Calculated properties

orthorhombic BeKLuSe3 (space group Cmcm) was studied in r²SCAN+rVV10 shifted to the HSE06 gap, where its onset of direct absorption at 1 per μm equals 3.12 eV, its calculated onset above band gap equals 0.18 eV, its onset of direct absorption at 10 per μm equals 3.84 eV, its direct absorption at 589 nm equals 0.00 per μm and its efficiency of an ideal solar cell 0.5 μm thick by direct absorption equals 3.1 %.
triclinic C10H10N4O2S2 (space group P-1) was studied in r²SCAN+rVV10 shifted to the HSE06 gap, where its onset of direct absorption at 1 per μm equals 4.13 eV, its calculated onset above band gap equals 0.18 eV, its onset of direct absorption at 10 per μm equals 4.74 eV, its direct absorption at 589 nm equals 0.00 per μm and its efficiency of an ideal solar cell 0.5 μm thick by direct absorption equals 0.0 %.